| crystal | symmetry | theory | result |
|---|---|---|---|
| SrMn₂AsF₃ | I4̄m2 | r²SCAN | m_net per magnetic atom (spins free to rotate) 0.00 μB |
| K₂MgB₇P₉ | P1 | r²SCAN+rVV10 | total magnetic moment per atom 0.00 μB/atom |
| ZrTiNi₄Si₄ | P4/mmm | r²SCAN | V/N 13.2 Å3/atom |
| Li₇Lu₃Cu₂As₆ | P31m | r²SCAN | total magnetic moment per atom 0.00 μB/atom |
| MgS | P6₃mc | HSE06 | calculated minimum direct energy gap 4.53 eV |
| PbU2O4Br4 | C2/m | r²SCAN+rVV10 | ΔH_f -2.41 eV per atom |
| Li2CoGeO4 | Pmn21 | r²SCAN | crystal density 4.06 g cm⁻³; atomization energy per atom 4.78 eV per atom |
| Lu₂SeO₅ | Cc | a learned potential, which relaxed it where DFT didn't | MLIP-optimized volume 12.72 Å3/atom; MLIP formation energy of the MLIP-relaxed structure -2.820 eV per atom; energy above the hull after geometry optimization with a machine-learning force field alone 97 meV/atom |